| Formula | Space group | Functional | DOS within ~0.2 eV of EF [states/eV per atom] |
|---|---|---|---|
| rock-salt scandium(III) nitride | Fm-3m, #225 | DFT (PBE) | 0.019 |